Calculated properties

| crystal | space group | case | functional | remark | result |
|---|---|---|---|---|---|
| NbO10TaV2 | Amm2 | under biaxial strain of +1% in the (001) plane | PW91 | doubtful | hole mass (harmonic mean over directions) 1.856 m_e |
| Ga2Al2SnO8 | C2/m | +2% biaxial strain in the (001) plane | vdW-DF2 | - | electron effective mass 0.31 electron masses |
| C14GeSi | Imm2 | - | PBE | - | lattice constant a 5.374 Å; lattice constant b 5.455 Å; lattice constant c 7.763 Å; density 3.924 g/cm³; mean distance to the nearest neighbour 1.600 Å; shortest distance from C to its first shell of neighbours 1.521 Å |
| InS | - | two-dimensional crystal | PBEsol | - | mean in-plane Young's modulus of the sheet 56.98 N/m |